Simulation summary

PdCu3Au4(103) slab in P4/mmm
functional: r²SCAN
surface energy: 1.2 J/m²

Sc5TeSe5(010) slab in C2/m
functional: r²SCAN
surface energy: 0.4 J/m²

alpha-titanium aluminum carbide 312(0001) slab
functional: DFT-LDA
surface energy: 2.1 J/m²

Tl3HgBr5(112) slab in I4/mcm
functional: r²SCAN
surface energy: 0.1 J/m²